Calculated properties

Formula; Symmetry; Method; Remark; E_mix (ref. PtAg3Cu4 and NiAg3Cu4, both R3m) [meV/atom]
Cu8Ag6PtNi; No. 6; r2SCAN+rVV10; doubtful: it includes the strain energy of another functional's geometry; -8.808